Calculated properties

Compound; Symmetry; System; Functional; Remark; Result
La2FeAlO6; I4/m; -1.5% biaxial strain in the (001) plane; SevenNet-0 (machine-learned potential); not the ground state; "energy relative to the unstrained cell 4.303 meV/atom; mean in-plane stress, positive in tension -3.969 GPa"
InAlN2; Pmc21; -0.8% biaxial strain in the (010) plane; DFT-PBEsol; -; "energy relative to the unstrained cell 1.594 meV/atom; mean in-plane stress, positive in tension -2.456 GPa"
AlSiS; R-3m; +0.75% biaxial strain in the (0001) plane; DFT (LDA); -; "energy relative to the unstrained cell 1.060 meV/atom; mean in-plane stress, positive in tension 1.067 GPa"
Ti2TaMo3; Cmmm; +2% uniaxial strain along [100], other dimensions held; PET-OMAD-S (machine-learned potential); -; "energy relative to the unstrained cell 4.014 meV/atom; uniaxial stress, positive in tension 4.043 GPa"
Hf4TaW3Si4; No. 121; ε_biax = -1.5% in the (001) plane; MACE-MPA-0 (machine-learned potential); -; "energy relative to the unstrained cell 10.07 meV/atom; mean in-plane stress, positive in tension -6.332 GPa"
CaMg5As4; No. 164; ε_biax = -4.5% in the (10-10) plane; r2SCAN+rVV10; -; "energy relative to the unstrained cell 32.78 meV/atom; mean in-plane stress, positive in tension -5.648 GPa"
Mg6SSe2Te3; No. 6; ε_biax = +2.4% in the (100) plane; DFT-r2SCAN; -; "energy relative to the unstrained cell 6.897 meV/atom; mean in-plane stress, positive in tension 1.575 GPa"
ScSbO4; Cmmm; -3% biaxial strain in the (010) plane, other dimensions held; WC; -; "energy relative to the unstrained cell 43.19 meV/atom; mean in-plane stress, positive in tension -20.70 GPa"
Mg2CdZnO4; No. 160; ε = +3% along [0001], all other strain components zero; DFT-r2SCAN; -; "energy relative to the unstrained cell 8.886 meV/atom; uniaxial stress, positive in tension 9.346 GPa"
gamma-KNO3; -; +1% biaxial (10-10) strain at constant perpendicular cell length; r2SCAN+D3(BJ); -; "energy relative to the unstrained cell -0.105 meV/atom; mean in-plane stress, positive in tension 0.481 GPa"
LiCu2BiS4; No. 121; ε_biax = +0.75% in the (001) plane; PET-MAD-S 1.6 (machine-learned potential); -; "energy relative to the unstrained cell 0.377 meV/atom; mean in-plane stress, positive in tension 0.386 GPa"
LaCu2BiO2Se2; P4mm; +1.5% biaxial strain in the (100) plane, other dimensions held; DFT-PBEsol; -; "energy relative to the unstrained cell 4.462 meV/atom; mean in-plane stress, positive in tension 2.680 GPa"
GeSiO4; No. 65; +2% biaxial (001) strain at constant perpendicular cell length; GAM; -; "energy relative to the unstrained cell 7.516 meV/atom; mean in-plane stress, positive in tension 7.066 GPa"
Cd2Zn3S2Se3; No. 44; +1.5% biaxial (001) strain at constant perpendicular cell length; DFT (LDA); -; "energy relative to the unstrained cell 4.531 meV/atom; mean in-plane stress, positive in tension 2.069 GPa"
rhombohedral Bi2Te3; -; ε = +3% along [11-20], all other strain components zero; rev-vdW-DF2; -; "energy relative to the unstrained cell 6.390 meV/atom; uniaxial stress, positive in tension 1.835 GPa"
2H-AgAlO2; -; uniaxial strain ε = +2% along [0001]; DFT (LDA); -; "energy relative to the unstrained cell 6.682 meV/atom; uniaxial stress, positive in tension 9.816 GPa"